Simulation summary

- WC-type NbN (space group P-6m2), (11-20) surface, 5.9 Å film: PBEsol electron work function 4.09 eV [experiment: NbN (phase not stated): work function = 3.92 eV]
- (010) Hf3ZrCN surface (space group Amm2, No. 38), 3.8-Å-thick slab: r2SCAN electron work function 3.68 eV
- orthorhombic TiNiSi (space group Pnma), (010) surface, 3.7 Å film: PW91 electron work function 4.19 eV
- NiPt, slab cut parallel to the (110) plane, parent-cubic {100} orientation, thickness of about 12 Å, with replacement of the outermost platinum by iron: PBEsol electron work function 4.27 eV
- Ti2Ni2GeSi (space group P21/m), (010) surface, 3.7 Å film: PBEsol electron work function 4.52 eV
- RuCoCu2 (space group P3m1), (11-20) surface, 5.1 Å film: PBEsol electron work function 4.50 eV
- PdNiSi2 (space group Pmn21), (100) surface, 10.2 Å film: PBE+rVV10L electron work function 4.77 eV
- Cs, (110) film, about 8 Å thick, with Ba for the outermost Cs: PBE electron work function 2.45 eV
- Nb, (110) film, about 12 Å thick: PBEsol electron work function 4.64 eV
- (11-20) WMoN surface (space group R3m, No. 160), 7.2-Å-thick slab: PBEsol electron work function 4.30 eV
- (010) Ta2W2Mo surface (space group Fmm2, No. 42), 4.6-Å-thick slab: PBE electron work function 4.69 eV
- BaAgO2, slab cut parallel to the (001) plane, around 9 Å in thickness, indices relative to the ordered structure's axes, outermost Ba exchanged for K: PBE+D3(BJ) electron work function 4.90 eV